First-principles data

Task: estimate the r2SCAN+rVV10 result for Sr2Pb3SnSe6 [C2/m].
Answer: occupation n_4p per Se atom 4.9 and selenium 4p band centre (filled states only, valence band top at zero) -2.42 eV

Task: estimate the r2SCAN+rVV10 result for CuZn2SnSe4 [I-42m].
Answer: occupation n_5p per Sn atom 1.9, occupation n_4p per Se atom 4.9 and occupied Se 4p band centre relative to EF -4.05 eV

Q: What does r2SCAN+U give for CaMoO3 [C2/c]?
A: The occupation n_4d per Mo atom is 3.8, the molybdenum 4d band centre (filled states only, valence band top at zero) is -4.10 eV, the occupation n_2p per O atom is 5.1 and the oxygen 2p band centre (filled states only, valence band top at zero) is -4.14 eV.

Task: estimate the DFT-r2SCAN result for La2Ru2Ge [C2/c].
Answer: occupation n_4s per Ge atom 1.4, occupied Ge 4s band centre relative to EF -8.97 eV, occupation n_4p per Ge atom 2.7 and occupied Ge 4p band centre relative to EF -3.03 eV

Q: What does r2SCAN+rVV10 give for C7H6N2O5 [Cc]?
A: The occupation n_2p per C atom is 2.7, the carbon 2p band centre (filled states only, valence band top at zero) is -4.65 eV, the occupation n_1s per H atom is 0.7, the hydrogen 1s band centre (filled states only, valence band top at zero) is -5.22 eV, the occupation n_2p per O atom is 4.3 and the oxygen 2p band centre (filled states only, valence band top at zero) is -3.35 eV.

Q: What does DFT-r2SCAN give for Mg5AgIn8 [I-4]?
A: The occupation n_4d per Ag atom is 9.8, the occupied Ag 4d band centre relative to EF is -5.37 eV, the occupation n_5s per In atom is 1.4, the occupied In 5s band centre relative to EF is -5.34 eV, the occupation n_5p per In atom is 2.4 and the occupied In 5p band centre relative to EF is -3.00 eV.

Q: What does r2SCAN+rVV10 give for SrAg2BiSb [P4/nmm]?
A: The occupation n_4d per Ag atom is 9.8, the occupied Ag 4d band centre relative to EF is -5.08 eV, the occupation n_6s per Bi atom is 1.9, the occupied Bi 6s band centre relative to EF is -11.02 eV, the occupation n_6p per Bi atom is 3.6 and the occupied Bi 6p band centre relative to EF is -2.99 eV.

Task: estimate the DFT-r2SCAN result for KAu(IO3)4 [C2].
Answer: occupation n_2p per O atom 4.9 and oxygen 2p band centre (filled states only, valence band top at zero) -2.22 eV

Q: What does r2SCAN+U give for orthorhombic Ni3(AsO4)2?
A: The occupation n_2p per O atom is 5.1 and the oxygen 2p band centre (filled states only, valence band top at zero) is -3.24 eV.

Task: estimate the DFT-r2SCAN result for Sc2VInN [P4/mmm].
Answer: occupation n_3d per Sc atom 1.8, occupied Sc 3d band centre relative to EF -2.32 eV, occupation n_3d per V atom 3.7, occupied V 3d band centre relative to EF -1.52 eV, occupation n_5s per In atom 1.2 and occupied In 5s band centre relative to EF -6.30 eV

Q: What does r2SCAN+rVV10 give for BaGeSe3 [Cmce]?
A: The occupation n_5p per Ba atom is 6.0, the barium 5p band centre (filled states only, valence band top at zero) is -12.68 eV, the occupation n_4s per Ge atom is 1.3, the germanium 4s band centre (filled states only, valence band top at zero) is -9.34 eV, the occupation n_4p per Ge atom is 2.2 and the occupation n_4p per Se atom is 4.7.

Q: What does r2SCAN+rVV10 give for C18H11IN2O [P-1]?
A: The occupation n_2p per N atom is 3.1, the nitrogen 2p band centre (filled states only, valence band top at zero) is -5.18 eV, the occupation n_5p per I atom is 4.9 and the iodine 5p band centre (filled states only, valence band top at zero) is -2.43 eV.

Task: estimate the DFT-r2SCAN result for Ti5Co6Zn [Immm].
Answer: occupation n_3d per Ti atom 3.0, occupied Ti 3d band centre relative to EF -2.39 eV, occupation n_3d per Co atom 7.8, occupied Co 3d band centre relative to EF -2.41 eV, occupation n_3d per Zn atom 9.9 and occupied Zn 3d band centre relative to EF -7.12 eV

Q: What does r2SCAN+rVV10 give for Ba8AuN2 [C2/c]?
A: The occupation n_5p per Ba atom is 6.0, the occupied Ba 5p band centre relative to EF is -14.18 eV, the occupation n_5d per Au atom is 9.9, the occupied Au 5d band centre relative to EF is -4.52 eV, the occupation n_2p per N atom is 4.7 and the occupied N 2p band centre relative to EF is -2.14 eV.

Q: What does DFT-r2SCAN give for Mg8IrBi2 [C2/m]?
A: The occupation n_5d per Ir atom is 8.9, the occupied Ir 5d band centre relative to EF is -2.40 eV, the occupation n_6s per Bi atom is 1.9, the occupied Bi 6s band centre relative to EF is -11.56 eV, the occupation n_6p per Bi atom is 4.7 and the occupied Bi 6p band centre relative to EF is -3.26 eV.

Q: What does r2SCAN+rVV10 give for NaGaCl4 [P2_12_12_1]?
A: The occupation n_4s per Ga atom is 0.8, the gallium 4s band centre (filled states only, valence band top at zero) is -7.44 eV, the occupation n_4p per Ga atom is 1.5, the occupation n_3p per Cl atom is 5.5 and the chlorine 3p band centre (filled states only, valence band top at zero) is -1.28 eV.